reaction MoBr4(g) + NH3(g) → MoN(s) + 1/2 Br2(g) + 3 HBr(g) | rev-vdW-DF2 (remark: this method missed its lab check, putting depositions too far uphill) | electronic reaction energy: 0.96 eV | reaction free energy with each gas at 1 bar (200 °C): -0.07 eV | reaction free energy with each gas at 1 bar (300 °C): -0.21 eV | reaction free energy with each gas at 1 bar (400 °C): -0.35 eV
h-BN, substitutional O impurity at the N site next to H in an interstitial position (O<sub>N</sub>–H<sub>i</sub>), expt. lattice, q = 0, sym. Cs | RPBE | bond length H-B (at the defect): 1.194 Å | mean distance from O to 2 B neighbours (for the defect's O): 1.444 Å
amorphous phase of Ta<sub>72</sub>Si<sub>18</sub>N<sub>10</sub>, liquid-quenched | r²SCAN on PBEsol geometries (remark: a learned potential made the glass) | rough share of the projected density of states at the Fermi level (on Ta): 97 % | rough share of the projected density of states at the Fermi level (on Si): 2 % | rough share of the projected density of states at the Fermi level (on N): 1 %
hafnon (HfSiO<sub>4</sub>), substitutional Au impurity at the Hf site (AuHf) | DD-RSH-CAM (remark: spin-orbit coupling matters here, and is left out; less sure for a partly filled d or f shell) | transition level above valence band (0/-1): 2.48 eV | transition level below conduction band (0/-1): 6.42 eV | transition level above valence band (-1/-2): 3.30 eV | transition level below conduction band (-1/-2): 5.59 eV | transition level above valence band (-2/-3): 5.69 eV | transition level below conduction band (-2/-3): 3.20 eV